Simulation summary

* O6OsPb2 (P21/c, No. 14): HSE06 theoretical band gap 0.17 eV
* CaCu2In (Pmma, No. 51): r²SCAN absorption of a small sphere in water (400 to 700 nm) 25 μm²/μm³, absorption of a small sphere in water (700 to 1350 nm) 4.2 μm²/μm³
* AcInLi2O4 (I-42m, No. 121): r²SCAN distance to the next valence band 0.00 eV
* Ag3Cl8K2 (P4/mmm, No. 123): r2SCAN+rVV10 energy of formation -1.10 eV/atom
* KTlCoCl4 (P21/m): r2SCAN+U+rVV10 band centre from the valence band top (filled shells, Co 3d) -2.96 eV, electrons per atom (filled shells, Cl 3p) 5.6, band centre from the valence band top (filled shells, Cl 3p) -1.93 eV
* CaGa3Rh2 (P6/mmm, No. 191): r²SCAN electrons per atom (filled shells, Rh 4d) 8.5, band centre from the Fermi level (filled shells, Rh 4d) -2.68 eV, electrons per atom (filled shells, Ga 4s) 1.1, band centre from the Fermi level (filled shells, Ga 4s) -7.27 eV, electrons per atom (filled shells, Ga 4p) 2.3, band centre from the Fermi level (filled shells, Ga 4p) -3.58 eV
* ErGaRh (Pnma, No. 62): r²SCAN resistivity times mean free path along worst axis 46.1 ×10⁻¹⁶ Ω m²
* Tm2NpN4 (Pbam): r²SCAN energy of formation -1.80 eV/atom
* CuSn2 (I4/mcm, No. 140): r²SCAN unscreened plasma energy of free electrons 7.81 eV, least unscreened plasma energy over polarisations 7.67 eV, lowest plasmon 13.63 eV, plasmonic quality −ε1/ε2 at 633 nm 1.0, sunlight absorbed by an opaque piece 18 %, daylight through a 10 nm film 11 %
* CuFeS2 (I-42d): r²SCAN distance to the next valence band of its spin 0.01 eV
* AsMn3N (I4/mcm, No. 140): r²SCAN log moment slope with log volume 0.61, hydrostatic bulk modulus 86.0 GPa
* Ca3Mg2Pd3 (P63/mcm, No. 193): r²SCAN plasma frequency 3.36 eV, rms Fermi velocity 4.75 ×10⁵ m/s, resistivity times mean free path 22.5 ×10⁻¹⁶ Ω m², lowest plasma frequency 3.13 eV, highest plasma frequency 3.78 eV, resistivity times mean free path along best axis 17.8 ×10⁻¹⁶ Ω m²
* LiSr2C3H (P4/mbm, No. 127): r²SCAN nearest neighbours (C–C) 1.33 Å, nearest neighbours (Li–H) 1.98 Å, nearest neighbours (Sr–H) 2.63 Å
* AlMg2Pd (P63/mmc, No. 194): r²SCAN plasma frequency 5.88 eV, rms Fermi velocity 8.90 ×10⁵ m/s, resistivity times mean free path 13.6 ×10⁻¹⁶ Ω m², lowest plasma frequency 3.60 eV, highest plasma frequency 6.74 eV, resistivity times mean free path along best axis 10.9 ×10⁻¹⁶ Ω m²
* La6Bi2TeSe3 (C2/m): r2SCAN+rVV10 elastic constant (C11) 151 GPa, elastic constant (C12) 19.2 GPa, elastic constant (C13) 24.6 GPa, elastic constant (C22) 109 GPa, elastic constant (C23) 65.4 GPa, elastic constant (C33) 103 GPa
* Na2Cr2O7 (sodium dichromate(VI)) (P-1, No. 2): r2SCAN shifted to the HSE06 gap refractive index at long wavelengths 1.95, electronic permittivity 3.82, refractive index at 589 nm 2.03, birefringence at long wavelengths 0.120, birefringence at 589 nm 0.126, Abbe number 17
* Au2Ca5Sb (I4/mcm, No. 140): r²SCAN field gradient Vzz (Sb) 0.76 ×10²¹ V/m², field gradient's asymmetry (Sb) 0.00, quadrupole coupling size (Sb) 9.94 MHz, highest NQR line (Sb) 2.98 MHz
* P4S3 (tetraphosphorus trisulfide) (Pnma, No. 62): r2SCAN+rVV10 bulk modulus 11 GPa; vs measured: P4S3 (α, Pnma): bulk modulus = 5.9 GPa (298 K, isothermal)
* HoPdGe (Imm2): r²SCAN states at the Fermi level 0.36 per eV per atom
* CaPdAu (Imma): r²SCAN states at the Fermi level 0.29 per eV per atom
* β-gold monoselenide: r²SCAN mean Bader basin volume (Au) 24.0 Å³, mean Bader basin volume (Se) 23.5 Å³
* AlMgRhZr (F-43m, No. 216): r²SCAN gap slope with pressure 13.8 meV/GPa, theoretical gap slope with log volume -1.83 eV, theoretical least direct gap slope with log volume -1.21 eV, hydrostatic bulk modulus 133 GPa
* Fe2Sc5Te2 (Cmcm, No. 63): r²SCAN energy of formation -0.61 eV/atom
* BaGa2O4 (barium gallate) (Ama2, No. 40): r²SCAN mean Bader basin volume (Ba) 25.6 Å³, mean Bader basin volume (Ga) 9.1 Å³, mean Bader basin volume (O) 16.5 Å³